At the r2SCAN+rVV10 level, melt-quenched amorphous Ge₃₃Te₃₅Se₃₂ (remark: a learned potential made the glass; its conductivities tend to be high) shows a κ_min (Cahill-Pohl, 300 K) of 0.26 W/m·K, a Cahill-Pohl lower limit to the thermal conductivity at high T of 0.27 W/m·K, a longitudinal speed of sound of 2.30 km s⁻¹ and a transverse speed of sound of 1.25 km s⁻¹.